Computed values

Hf1 O4 Zr1 in No. 65 / SevenNet-l3i5 (machine-learned potential) / minimum optical phonon frequency ω_min at the Γ point (imaginary modes negative): 109.0 cm^-1
B2 PtAl in No. 221, biaxially strained by -0.75% in the (001) plane / PET-OMAD-S (machine-learned potential) / minimum optical phonon frequency ω_min at the Γ point (imaginary modes negative): 223.1 cm^-1
Co1 Mo2 Ru1 in No. 123 / MACE-MPA-0 (machine-learned potential) / minimum optical phonon frequency ω_min at the Γ point (imaginary modes negative): 106.1 cm^-1
BaZrGe2O7 in Imma / SevenNet-l3i5+D3(BJ) (machine-learned potential) / minimum optical phonon frequency ω_min at the Γ point (imaginary modes negative): -148.4 cm^-1
Bi1 Li2 Na1 in No. 225 / SCAN (remark: doubtful) / minimum optical phonon frequency ω_min at the Γ point (imaginary modes negative): 156.7 cm^-1
Cd1 Cl2 in No. 166, [1-100]–[0001] shear strain: +1.5% / optB88-vdW / minimum optical phonon frequency ω_min at the Γ point (imaginary modes negative): 128.3 cm^-1
CdZnO2 in P-4m2, on the lattice of MgZnO2 / GGA-PBEsol / minimum optical phonon frequency ω_min at the Γ point (imaginary modes negative): 37.08 cm^-1
Ga7BN8 in Pm / GFN1-xTB (tight binding) / minimum optical phonon frequency ω_min at the Γ point (imaginary modes negative): 103.2 cm^-1